Computed values

At the PBEsol level, monoclinic AlCuAg (Cc, #9) shows a mean atomic volume of 14 Å3/atom.